Simulation summary

rhombohedral WLu<sub>6</sub>O<sub>12</sub> (R-3) by HSE06 -> high-frequency dielectric constant 4.06, refractive index (RI) 2.02, Δn 0.043, reflectance R (hν < E<sub>g</sub>) 0.114, electronic polarizability volume 29.3 Å³ per formula unit
orthorhombic ErLaO<sub>3</sub> (Pnma) by HSE06 -> high-frequency dielectric constant 4.02, refractive index (RI) 2.01, Δn 0.052, reflectance R (hν < E<sub>g</sub>) 0.112, electronic polarizability volume 8.93 Å³ per formula unit
monoclinic FeCoP<sub>4</sub>O<sub>12</sub> (C2/c) by HSE06 -> high-frequency dielectric constant 2.67, refractive index (RI) 1.63, Δn 0.017, reflectance R (hν < E<sub>g</sub>) 0.058, electronic polarizability volume 18.5 Å³ per formula unit
Na3Mn2SbO6 (C2/m) by r2SCAN+U and HSE06 -> high-frequency dielectric constant 3.29, ε<sub>ionic</sub> 6.95, refractive index (RI) 1.81, Δn 0.182, reflectance R (hν < E<sub>g</sub>) 0.084, electronic polarizability volume 14.5 Å³ per formula unit
orthorhombic MoMgCa<sub>2</sub>N<sub>4</sub> (Pmn2<sub>1</sub>) by r2SCAN -> high-frequency dielectric constant 4.95, ε<sub>ionic</sub> 5.66, refractive index (RI) 2.23, Δn 0.069, reflectance R (hν < E<sub>g</sub>) 0.144, electronic polarizability volume 16.6 Å³ per formula unit
Sr3SbP (Pnma) by HSE06 -> high-frequency dielectric constant 7.00, refractive index (RI) 2.65, Δn 0.060, reflectance R (hν < E<sub>g</sub>) 0.204, electronic polarizability volume 28.7 Å³ per formula unit
Na6P4O10·4H2O (P-1) by HSE06 -> high-frequency dielectric constant 2.37, refractive index (RI) 1.54, Δn 0.090, reflectance R (hν < E<sub>g</sub>) 0.045, electronic polarizability volume 26.8 Å³ per formula unit
MoOF3 (Cm) by HSE06 -> high-frequency dielectric constant 4.31, refractive index (RI) 2.08, Δn 0.784, reflectance R (hν < E<sub>g</sub>) 0.122, electronic polarizability volume 7.76 Å³ per formula unit
tetragonal Ga<sub>2</sub>GeSe (I-42d) by r2SCAN -> high-frequency dielectric constant 12.3, ε<sub>ionic</sub> 3.58, refractive index (RI) 3.51, Δn 0.094, reflectance R (hν < E<sub>g</sub>) 0.310, electronic polarizability volume 17.9 Å³ per formula unit
monoclinic SnTiZr<sub>2</sub>O<sub>8</sub> (P2) by HSE06 -> high-frequency dielectric constant 4.58, refractive index (RI) 2.14, Δn 0.097, reflectance R (hν < E<sub>g</sub>) 0.132, electronic polarizability volume 18.4 Å³ per formula unit
Ruddlesden–Popper Sn<sub>2</sub>Ba<sub>3</sub>O<sub>7</sub> by r2SCAN -> high-frequency dielectric constant 4.12, ε<sub>ionic</sub> 13.1, refractive index (RI) 2.03, Δn 0.011, reflectance R (hν < E<sub>g</sub>) 0.116, electronic polarizability volume 22.6 Å³ per formula unit
orthorhombic lead tetraborate (PbB<sub>4</sub>O<sub>7</sub>) (Pmn2<sub>1</sub>) by r2SCAN -> high-frequency dielectric constant 3.70, ε<sub>ionic</sub> 12.4, refractive index (RI) 1.92, Δn 0.008, reflectance R (hν < E<sub>g</sub>) 0.100, electronic polarizability volume 11.6 Å³ per formula unit; vs measured: refractive index 1.935 (at 589 nm, higher of two listed indices)
orthorhombic BaBe<sub>2</sub>B<sub>2</sub>O<sub>6</sub> (Fddd) by HSE06 -> high-frequency dielectric constant 2.76, refractive index (RI) 1.66, Δn 0.075, reflectance R (hν < E<sub>g</sub>) 0.062, electronic polarizability volume 10.6 Å³ per formula unit
orthorhombic Mn<sub>3</sub>Cs<sub>2</sub>Te<sub>4</sub> (Ibam) by r2SCAN+rVV10 and HSE06 -> high-frequency dielectric constant 5.13, ε<sub>ionic</sub> 2.73, refractive index (RI) 2.27, Δn 0.131, reflectance R (hν < E<sub>g</sub>) 0.150, electronic polarizability volume 43.2 Å³ per formula unit
Tm2CdS4 (Fd-3m) by r2SCAN -> high-frequency dielectric constant 5.54, ε<sub>ionic</sub> 7.31, refractive index (RI) 2.35, Δn 0.000, reflectance R (hν < E<sub>g</sub>) 0.163, electronic polarizability volume 24.7 Å³ per formula unit
half-Heusler SnNiTh by HSE06 -> high-frequency dielectric constant 24.0, refractive index (RI) 4.90, Δn 0.000, reflectance R (hν < E<sub>g</sub>) 0.437, electronic polarizability volume 14.9 Å³ per formula unit
tetragonal ytterbium oxybromide (YbOBr) (P4/nmm) by PBEsol+U -> high-frequency dielectric constant 4.55, ε<sub>ionic</sub> 10.8, refractive index (RI) 2.13, Δn 0.277, reflectance R (hν < E<sub>g</sub>) 0.131, electronic polarizability volume 7.69 Å³ per formula unit
Co2AlO4 (Imma) by r2SCAN+U and HSE06 -> high-frequency dielectric constant 4.53, ε<sub>ionic</sub> 4.31, refractive index (RI) 2.13, Δn 0.101, reflectance R (hν < E<sub>g</sub>) 0.130, electronic polarizability volume 8.56 Å³ per formula unit
alpha-beryllium iodide (Ibam) by r2SCAN and r2SCAN+rVV10 -> high-frequency dielectric constant 3.67, ε<sub>ionic</sub> 1.04, refractive index (RI) 1.92, Δn 0.129, reflectance R (hν < E<sub>g</sub>) 0.099, electronic polarizability volume 11.5 Å³ per formula unit; vs measured: refractive index 1.988 (orthorhombic, at 589 nm, greatest principal value)
orthorhombic chromium arsenate (CrAsO<sub>4</sub>) (Imma) by HSE06 -> high-frequency dielectric constant 3.41, refractive index (RI) 1.85, Δn 0.099, reflectance R (hν < E<sub>g</sub>) 0.089, electronic polarizability volume 8.16 Å³ per formula unit
tetragonal MnMg<sub>4</sub>Te<sub>4</sub>Se (I-4) by r2SCAN+rVV10 and HSE06 -> high-frequency dielectric constant 5.05, ε<sub>ionic</sub> 2.27, refractive index (RI) 2.25, Δn 0.001, reflectance R (hν < E<sub>g</sub>) 0.148, electronic polarizability volume 43.0 Å³ per formula unit
monoclinic Mg<sub>3</sub>Sr<sub>2</sub>H<sub>10</sub> (C2/m) by r2SCAN (remark: has imaginary modes) -> high-frequency dielectric constant 3.97, refractive index (RI) 1.99, Δn 0.021, reflectance R (hν < E<sub>g</sub>) 0.110, electronic polarizability volume 20.4 Å³ per formula unit, highest polar LO phonon frequency 1482 cm-1
orthorhombic chromium(II) orthosilicate (Cr<sub>2</sub>SiO<sub>4</sub>) (Fddd) by r2SCAN+U and HSE06 -> high-frequency dielectric constant 3.76, ε<sub>ionic</sub> 7.15, refractive index (RI) 1.94, Δn 0.112, reflectance R (hν < E<sub>g</sub>) 0.102, electronic polarizability volume 8.81 Å³ per formula unit
monoclinic MgBi<sub>2</sub>S<sub>4</sub> (C2/m) by r2SCAN -> high-frequency dielectric constant 8.25, refractive index (RI) 2.87, Δn 0.356, reflectance R (hν < E<sub>g</sub>) 0.234, electronic polarizability volume 28.8 Å³ per formula unit, highest polar LO phonon frequency 347 cm-1